When the (001) surface of α-MnMoO4-type CrVO4 in C2/m (ending in 2 O over Cr (out of CrO) and 2 O, from the bulk band edges) is calculated with r²SCAN+U, the electron affinity is 4.91 eV.
We ran r²SCAN+rVV10 on the (100) surface of TeSe2 in C2/m (ending in Se over Te, from the bulk band edges) and found that its electron affinity is 4.32 eV.
When the (11-1) surface of monoclinic Ga<sub>2</sub>Cu<sub>2</sub>TeSe<sub>3</sub> in C2, no. 5 (GaSe<sub>2</sub> termination above Cu, from the bulk band edges) is calculated with DFT-HSE06, the electron affinity is 4.27 eV.
When the (101) surface of Ag2ZnFeF7 in Imma (ending in 2 F over F, from the bulk band edges) is calculated with DFT-HSE06, the electron affinity is 4.55 eV.
When the (110) surface of cubic AlIn<sub>7</sub>As<sub>8</sub> in F-43m, no. 216 (As termination above In<sub>4</sub>As<sub>2</sub>, from the bulk band edges) is calculated with DFT-HSE06, the electron affinity is 4.56 eV.
When the (110) surface of zinc-blende MnSe in F-43m (ending in MnSe over MnSe, from the bulk band edges) is calculated with DFT-HSE06, the electron affinity is 3.43 eV.
We ran DFT-HSE06 on the (311) surface of B1 LaN (a half layer of La termination above N, from the bulk band edges) and found that its electron affinity is 1.69 eV.
We ran DFT-HSE06 on the (30-1) surface of monoclinic Zn<sub>2</sub>Cd<sub>2</sub>Te<sub>3</sub>Se in C2, no. 5 (ZnTe termination above Cd<sub>2</sub>TeSe, from the bulk band edges) and found that its electron affinity is 4.00 eV.
We ran DFT-HSE06 on the (010) surface of monoclinic BaF<sub>4</sub> in P2<sub>1</sub>/m, no. 11 (BaF<sub>4</sub> termination above BaF<sub>4</sub>, from the bulk band edges) and found that its electron affinity is 5.43 eV.
We ran DFT-HSE06 on the (101) surface of tetragonal Bi<sub>3</sub>Ba<sub>5</sub>O in I4/mcm, no. 140 (a half layer of Ba termination above Bi, pattern: 1 of 2 that end so, from the bulk band edges) and found that its electron affinity is 1.96 eV.
We ran DFT-r2SCAN on the (010) surface of orthorhombic HfAl<sub>2</sub>O<sub>5</sub> in Cmcm, no. 63 (2 O termination above 2 Al, from the bulk band edges) and found that its electron affinity is 2.78 eV.
When the (11-20) surface of La6IrO12 in R-3 (ending in La over O, from the bulk band edges) is calculated with DFT-r2SCAN, the electron affinity is 2.50 eV.
When the (001) surface of orthorhombic Na<sub>2</sub>UO<sub>5</sub>B in Cmcm, no. 63 (a half layer of Na termination above O, from the bulk band edges) is calculated with r²SCAN+U, the electron affinity is 1.74 eV.
When the (010) surface of orthorhombic In<sub>2</sub>BaSe<sub>4</sub> in Fddd, no. 70 (Se termination above In, from the bulk band edges) is calculated with DFT-HSE06, the electron affinity is 4.15 eV.
When the (103) surface of tetragonal Bi<sub>2</sub>Ba<sub>4</sub>O in I4mm, no. 107 (Bi termination above 2 Ba, from the bulk band edges) is calculated with r²SCAN+rVV10, the electron affinity is 3.29 eV.
When the (211) surface of CsCl-type CsI (CsI termination above CsI, from the bulk band edges) is calculated with DFT-HSE06, the electron affinity is 0.84 eV. Experimentally, CsI (Pm-3m) has an electron affinity of 0.1 eV.